an orthorhombic Zr₃SiO(100) slab (space group No. 63) (7.0 Å film) was studied in CHGNet 0.3.0 (machine-learned potential), where its surface energy equals 1.07 J/m2.

Within TM, a substitutional Ga impurity at the Ni site in tetragonal Ni₂HfSi₂ (space group No. 139) (1 in 10) (remark: doubtful: it includes the strain energy of another functional's geometry) is found to have a substitution energy of 1.34 eV.

Within r²SCAN+rVV10, Cr substituting for Pt (site 2 of 2) in HfSnPt2Se8 (space group P2/m) (1 in 4) is found to have a lattice constant a of 6.409 Å, a lattice constant b of 3.769 Å, a lattice constant c of 11.59 Å, a mean distance from the doped site to its 6 nearest neighbours of 2.564 Å and a change in volume per atom of -1.614 %.

A substitutional Pt impurity at the Ni site (12-fold site) in tetragonal Ni₅ZrSi (space group No. 123) (1 in 20) was studied in SOGGA11, where its density of states within about 0.4 eV of the Fermi level equals 0.380 states/eV per atom.

Within HSEsol, a substitutional Fe impurity at the Ga site (3-fold site) in rhombohedral Ga₅Sr₆N (space group No. 167) (1 in 10) is found to have a net spin moment of the cell of 1.579 μB and a largest spin moment on one atom of 3.047 μB.

Mn3Fe4Co (space group Pmm2) was studied in rev-vdW-DF2 (remark: doubtful: it includes the strain energy of another functional's geometry), where its formation energy equals -0.03 eV/atom.

HgTl2PbBr4 (space group C2/m) was studied in SevenNet-l3i5 (machine-learned potential) (remark: doubtful: it relaxed to a cell whose proportions differ from the given one's by over 8%), where its volume equals 38.8 Å³/atom.

rhombohedral Sn₂Pb₃STe₄ (space group No. 160) was studied in LDA (remark: doubtful: it includes the strain energy of another functional's geometry), where its formation energy equals -0.39 eV/atom.

An atomically thin sheet of trigonal Hf₂TiS₆ (space group No. 162) (1 layer) was studied in r²SCAN, where its ionization potential equals 6.52 eV.

Within HSE06, tetragonal MgSr₂S₂Br₂ (space group No. 139) is found to have a theoretical band gap of 3.52 eV.

Within PBEsol+DMFT, triclinic W₂Nb₂S₅Se₃ (space group No. 1) is found to have a largest lasting moment of a d shell in the paramagnet of 0.227 μB and a largest instantaneous moment of a d shell of 1.693 μB.

a trigonal BeMgSe₂(11-20) slab (space group No. 156) (5.8 Å film) was studied in r²SCAN, where its ionization potential equals 6.08 eV.